We ran DD-RSH-CAM on an iridium dopant on a molybdenum site in 2H-MoSe2 and found that its nearest-neighbour Ir–Se distance, charge state +1 is 2.43 Å, its Ir off-site displacement, q = +1 is 0.31 Å, its nearest-neighbour Ir–Se distance, charge state 0 is 2.44 Å, its Ir off-site displacement, q = 0 is 0.31 Å, its nearest-neighbour Ir–Se distance, charge state -1 is 2.39 Å and its Ir off-site displacement, q = -1 is 0.63 Å.
We ran DD-RSH-CAM on Ir on Zn's site in MgZnSe2 (P-4m2) (an ordered alloy) and found that its nearest-neighbour Ir–Se distance, charge state -1 is 2.45 Å and its Ir off-site displacement, q = -1 is 0.48 Å.